Computed values

We ran r²SCAN+rVV10 on a vacuum-separated HfO₂ (100) slab containing 6 cation layers and constructed from the monoclinic structure (space group P21/c) (1×2 cell, bare) (remark: not checked against measurements; the k-mesh can miss a band edge) and found that its electron affinity from the bulk CBM, averaged over both surfaces is 3.38 eV.
We ran ωB97M-V/SMD//B3LYP-D4 on the aqueous cleavage of the Si-N bond of Si(OPO(OH)2)(OH)2-NHSiH3 (a cluster model of nitride in phosphoric acid) by HF2⁻ (3 further explicit waters, etchant at 1 mol/L, associative path) (remark: this method missed its lab check) and found that its electronic energy of the post-reaction complex with respect to the separated reactants is -146.1 kJ/mol.
When an O atom (bonded to 1 In and 3 Zn; 2.66 Å from the defect) at an O vacancy holding two H (charge +2; as one H on metal and a hydroxyl; the missing O was bonded to 1 Ga and 3 Zn; nearest metals Zn at 1.8 Å, Zn at 1.9 Å, Zn at 2.7 Å, Ga at 3.1 Å and In at 3.4 Å) in InGaZnO₄ in the amorphous state is calculated with HSE06 on r²SCAN geometries (remark: such values missed their lab check; a learned potential made the glass; the sign means little, as η is near 1), the C_Q (e²qQ/h) of ¹⁷O is 1.87 MHz.
When the formation of CH₃COOH and SiF₃(OGeH₃) from CH₃C(O)OOH and SiF₃(GeH₃) in aqueous solution (undissociated molecules at 1 mol/L in pure water, no explicit solvent) is calculated with ωB97M-V/C-PCM//B3LYP-D4 (remark: checked against only a few measurements), the Gibbs free energy of reaction at 25 °C is -468.8 kJ/mol.
We ran HSE06 on interstitial aluminum in wurtzite aluminum nitride (charge 0, spin 1/2, about Cs symmetry, nucleus: N with 4 Al at 1.85 to 1.90 Å, 3.65 Å from the atom with the most spin) and found that its isotropic hyperfine parameter A_iso of ¹⁴N is 29.6 MHz, its b(¹⁴N) in A∥ = a + 2b is 2.66 MHz, its ¹⁴N nuclear quadrupole coupling constant is -0.40 MHz, its asymmetry of the EFG tensor is 0.19, its net unpaired spin inside the atomic Voronoi polyhedron is 0.066 electrons and its s-orbital spin population in the atom's PAW sphere is 0.010 electrons.
We ran r²SCAN with HSE06 band edges on manganese replacing silicon in 4H-silicon carbide (on the 2a site with 4 C neighbours at a mean 1.88 Å) (remark: this method missed its lab check on levels) and found that its ZPL energy for electron capture by the +1 charge state is 1.68 eV, its dFC (electron capture, initial charge state +1) is 0.40 eV, its mean energy of the phonons coupled to electron capture by a center of charge +1 is 86 meV, its S (Huang–Rhys, lower bound) for e⁻ capture at q = +1 is 4.6, its classical barrier for electron capture by multiphonon emission at a center of charge +1 is 1.02 eV and its photoluminescence linewidth at 300 K for recombination of a conduction-band electron with the defect in charge state +1 is 0.45 eV.
When the gas-phase dissociative ionization e⁻ + AlMe3(SMe2) → AlMe2(SMe2) + CH3⁺ + 2 e⁻ is calculated with ωB97M-V//ωB97X-D3(BJ) (remark: not checked against measurements), the 0 K thermochemical threshold energy is 13.48 eV.
When an isolated As⁰–Tl⁰ atom pair (lowest electronic state found, relative to the separate atoms) is calculated with scalar-relativistic r²SCAN (remark: not checked against measurements; lacks spin-orbit coupling, which matters here), the E_int at R = 1.8 Å is 4.938 eV, the E_int at R = 2 Å is 1.182 eV, the E_int at R = 2.2 Å is -0.700 eV and the E_int at R = 2.4 Å is -1.410 eV.
We ran r²SCAN-D4/SMD//B3LYP-D4 on the aqueous cleavage of the Si-Si bond of SiH-Si at a corner of a ten-atom cage cut from silicon and capped with H, as on a (111) face (a cluster model of silicon) by water (3 further explicit waters, in pure water, associative path) (remark: this method missed its lab check; the change with temperature is unreliable) and found that its lg(k/s⁻¹) per bond from Eyring theory in pure H2O at 80 °C is -7.3 and its lg(k/s⁻¹) per bond from Eyring theory in pure H2O at 160 °C is -5.1.
When an NbOI2-type monolayer of NbOCl2 (at +4% strain along the metal-oxygen chain axis with the other axis held, relaxed from a polar start) is calculated with r²SCAN+rVV10 (remark: not checked against measurements), the Ev(S) vs. top-surface vacuum level is -6.225 eV and the CB edge position (Y point) vs. top vacuum level is -4.784 eV.
We ran PBE0-D3(BJ)/SMD//B3LYP-D4 with 12 explicit outer waters on the aqueous equilibrium [NiF(H2O)5]⁺ + F⁻ ⇌ [NiF2(H2O)4] + H2O (remark: the same calculation in ωB97M-V/SMD missed its lab check; the method's mean absolute error on like measurements is 2.2 log units) and found that its log10 of the stability constant at 25 °C is -1.7.
When CH₂C(a) → CHC(a) + H(a) on the Si-terminated (110) face of Mo₃Si is calculated with harmonic transition-state theory on RPBE//rev-vdW-DF2, the log10 k_fwd (s⁻¹) at 200 °C is 1.7, the log10 k_fwd (s⁻¹) at 300 °C is 3.6, the log10 k_fwd (s⁻¹) at 400 °C is 5.1 and the log10 of the reverse reaction rate per site in s⁻¹ at unit coverages and 300 °C is 10.1.
When Mo(C₆H₆) adsorbed on O-precovered Mo(110) with 10.7 O atoms per nm² (1.12 nm² cell) is calculated with optB88-vdW//rev-vdW-DF2 (remark: the same calculation in rev-vdW-DF2 missed its lab check on clean surfaces; the layer has a lower arrangement that the search missed; it binds differently on the clean surface), the weakening of adsorption relative to the clean surface (positive if weaker) is 0.47 eV.
We ran r²SCAN+rVV10//rev-vdW-DF2 on the (012) face of Rh₂Si [Pnma, no. 62] (outer planes as cut: Si/Si/Rh/Rh at depths of 0.0/0.2/0.4/0.5 Å, axes: 5.5 × 3.9 × 7.4 Å) (remark: not checked against measurements) and found that its surface energy per unit area (at mid-range chemical potentials) is 2.56 J m-2.
We ran r²SCAN+rVV10 on the reaction Ru(PhEt)(Et-chd) → Ru(PhEt)* + Et-chd* (Ru(PhEt)(Et-chd) = (1-ethyl-1,4-cyclohexadiene)(ethylbenzene)ruthenium) at a full inhibitor layer of butanal (bound by butanal → C4H7O* + ½ H2; 3.8 per nm²) on Ru(0001) (clean surface) (1.57 nm² cell) (remark: not checked against measurements; a surface atom is drawn up, over an unknown barrier; from a constrained structure, not a true saddle; its electronic state is in doubt; the inhibitors move aside, over an unknown barrier) and found that its TS energy relative to separated reactants is 4.60 eV, its activation barrier from the adsorbed state is 5.52 eV and its transition-state destabilization by the inhibitor (positive if raised), inhibited minus uninhibited surface at their respective best sites is 6.71 eV.
When InGaZnO₄ (space group R3m) doped with 3.1×10²¹ cm⁻³ W on 25% of the In sites (crystal with Ga and Zn in separate layers, periodic array of neutral dopants, at the undoped r2SCAN lattice, no spin-orbit coupling) is calculated with LAK on r²SCAN geometries (remark: the same calculation in HSE06 missed its lab check; dopant states pin the Fermi level, so the carrier count is an estimate), the Burstein–Moss shift ΔEBM (undoped host, rigid bands, same electron concentration) is 0.684 eV, the m*e,opt of the undoped host in the RBA at matched carrier density is 0.345 mₑ and the ħω_p (unscreened, undoped host in the RBA, equal electron density) is 1.26 eV.